First-principles data

rhombohedral NaMnTe$_{2}$ (R-3m) by r2SCAN → largest local moment 4.17 μB, magnetic polarization J 0.43 T, absolute value of the spin polarization at E$_{F}$ 97 %, energy advantage of parallel spin alignment over the best alternative arrangement 17.9 meV per magnetic atom
NiAlO2 (P21/m) by r2SCAN+U → largest local moment 0.96 μB, magnetic polarization J 0.00 T, energy advantage of parallel spin alignment over the best alternative arrangement -26 meV per magnetic atom
triclinic La$_{2}$FeVO$_{6}$ (P-1) by r2SCAN+U (remark: the magnetic order is undecided) → largest local moment 3.43 μB, magnetic polarization J 0.00 T, energy advantage of parallel spin alignment over the best alternative arrangement -13 meV per magnetic atom
tetragonal V$_{2}$AgAl (P4/mmm) by r2SCAN → largest local moment 1.47 μB, magnetic polarization J 0.00 T, absolute value of the spin polarization at E$_{F}$ 0.00 %